Simulation summary

When Al3Cu7 [Cm] is calculated with HSE06 hybrid DFT, the DOS near EF (about ±0.2 eV) is 0.210 states/eV per atom.
When cubic CoCuAs [F-43m, #216] is calculated with DFT (PBEsol) (remark: without LO-TO splitting), the highest phonon wavenumber at q = 0 (without LO–TO splitting) is 261 cm-1.
We ran DFT (PBEsol) on orthorhombic Cd2Hg2SeTe3 [Amm2, #38] and found that its average volume per atom is 33.0 Å^3/atom.
We ran MS2 on rhombohedral Ga2Al2As3Sb [R3m, #160] and found that its average volume per atom is 24.3 Å^3/atom.
We ran PET-OMat-S (machine-learned potential) on tetragonal Lu2IrCo [P4/mmm, #123] and found that its ΔEf is -0.63 eV per atom.
When Sn4PbSe5 [I4/m] is calculated with MS2 (remark: doubtful: it includes the strain energy of another functional's geometry), the ΔEf is -0.42 eV per atom.
When trigonal NbW3Se7Te [P3m1, #156] (+1.5% uniaxial strain along [1-100]) is calculated with r2SCAN+D3(BJ), the avg. transverse strain εT is -0.353 %.
When MoCu2B4 [Immm] is calculated with r2SCAN meta-GGA, the average volume per atom is 8.9 Å^3/atom.